First-principles data

r2SCAN predicts that the (10-10) Mg2RhAl3 surface (P63/mmc, #194) (13.6 Å thick) has a DOS near EF (about ±0.2 eV) of 0.391 states/eV per atom.
PBEsol predicts that Hf4Ru3Ir (I4/mmm, #139) has a DOS near EF (about ±0.2 eV) of 0.557 states/eV per atom, a shear modulus (VRH average) of 71.74 GPa, a Young's modulus (Voigt–Reuss–Hill average) of 193.6 GPa, a C11 of 323.5 GPa, a C12 of 153.7 GPa and a C13 of 165.1 GPa.